Simulation summary

Formula  System  Theory  Remark  Activation barrier from the adsorbed reactant [eV]
elementary step MoO₂I₂* → MoOI₂* + O* on NH-covered Mo(110) with 10.7 preadsorbed NH per nm²  surface cell area 1.12 nm²  rev-vdW-DF2  this method missed its lab check on clean surfaces' barriers; the layer rearranges into a higher form than its reference, and a lower one may exist; the saddle has no imaginary mode on a rigid slab  0.34